Computed values

wolframite-type MgMoO4 in P2/c, (010) surface, 5.7 Å film by WC -> E$_{vac}$ − E$_{VBM}$ 6.8 eV
tetragonal Sr$_{2}$Rh$_{4}$Sn$_{3}$Sb in P$\bar{4}$m2, tetragonal by HISS -> density of states within about 0.4 eV of the Fermi energy 0.382 states/eV per atom
wolframite-type FeVO$_{4}$(001) slab in P2/c, monoclinic, 4.8 Å thick layer by GGA-PBEsol (remark: not the ground state) -> surface energy per unit area 0.6 J m-2
monoclinic Pb$_{6}$S$_{5}$(110) slab in C2/m, monoclinic, 11.8 Å thick layer by HSE06 hybrid DFT -> density of states within about 0.2 eV of the Fermi energy 0.203 states/eV per atom
tetragonal Ni$_{4}$AgAl$_{5}$(110) slab in P4/mmm, tetragonal, 8.1 Å thick layer by r2SCAN meta-GGA -> mean distance to the closest neighbouring atom 2.460 Å, film thickness measured between the outermost atomic centers 6.272 Å, minimum distance between any two atoms 2.367 Å
Cd2TaNbO7 in Cm by HSE06+BSE -> E$_{B}$ of the lowest-lying direct exciton 0.782 eV, E$_{X}$ (lowest bright state) 4.264 eV, optical absorption threshold at 10 per micron 4.273 eV, power reflection coefficient at 589 nm 12.60 %, refractive index at 589 nm 2.101
CrRuFeGe in R3m, neutral Ru-on-Cr antisite, 32-atom cell, from the pure elements by GGA-PBEsol -> formation energy 1.6 eV
triclinic Sn$_{2}$S$_{3}$Te in P1, triclinic by DFT-LDA -> density of states within about 0.4 eV of the Fermi energy 0.185 states/eV per atom
orthorhombic Ba$_{2}$CdS$_{3}$ in Pnma, orthorhombic, Sr$_\text{Ba}$ defect (10-fold site), site fraction 1/16 by r2SCAN+D3(BJ) -> substitution energy 0.2 eV
monoclinic Ge$_{7}$SbSi$_{16}$ in C2/m, monoclinic, short dopant–dopant distance by r2SCAN+SOC (remark: doubtful: it includes the strain energy of another functional's geometry) -> pair interaction energy E$_{int}$ (negative values indicate attraction) 0.229 eV
rhombohedral Y$_{8}$GeTe$_{3}$Se$_{3}$ in R$\bar{3}$m, rhombohedral, I$_\text{Te}$ defect, site fraction 1/6 by DFT-LDA (remark: doubtful: it includes the strain energy of another functional's geometry) -> substitution energy 0.6 eV
monoclinic Sr$_{4}$RhAg(110) slab in C2/c, monoclinic, 14.3 Å thick layer by GGA-PBEsol -> workfunction 2.8 eV